Computed values

Crystal, Symmetry, Theory, Result
Mg3N3W, "Cmcm, No. 63", r²SCAN, DOS at EF with SOC 0.04 per eV per atom; cohesive energy Ec including the spin-orbit interaction 4.63 eV atom⁻¹
Pd3Te2, "Cmcm, No. 63", r²SCAN, DOS at EF with SOC 0.52 per eV per atom
GeHgTe, "P3m1, No. 156", r²SCAN+rVV10, DOS at EF with SOC 0.24 per eV per atom
Ag2S2SnTe2Zn, "Fmm2, No. 42", r²SCAN+rVV10, DOS at EF with SOC 0.05 per eV per atom
Ta5N6, P63/mcm, r²SCAN, DOS at EF with SOC 0.36 per eV per atom; cohesive energy Ec including the spin-orbit interaction 7.33 eV atom⁻¹
VW3Se8, P-6m2, r²SCAN+rVV10, DOS at EF with SOC 0.06 per eV per atom
LaSbTe, P4/nmm, r²SCAN+rVV10, DOS at EF with SOC 0.23 per eV per atom
rhombohedral diantimony triselenide, -, r²SCAN+rVV10, DOS at EF with SOC 0.00 per eV per atom
Pt2Yb, "Fd-3m, No. 227", r²SCAN, DOS at EF with SOC 1.97 per eV per atom
HgGeSe, P21/m, r²SCAN+rVV10, DOS at EF with SOC 0.10 per eV per atom
Cu2Te3Ti, "C2/m, No. 12", r²SCAN, DOS at EF with SOC 0.06 per eV per atom
Cu2Se2SnTe2Zn, "Fmm2, No. 42", r²SCAN+rVV10, DOS at EF with SOC 0.04 per eV per atom